Computed values

a free-standing (001) film of 6 cation layers cut from brookite (Pbca) TiO2, indexed on a 9.2 × 5.4 × 5.1 Å cell, in-plane lattice relaxed, with areas as cut, bare by LDA on r²SCAN+rVV10 geometries (remark: not checked against measurements) -> surface energy (mean of both faces) 1.34 J/m², magnitude of the difference between its faces' vacuum levels 0.00 eV